First-principles data

- (20-25) Lu2Rh3Ge surface in #166: r²SCAN WF 3.7 eV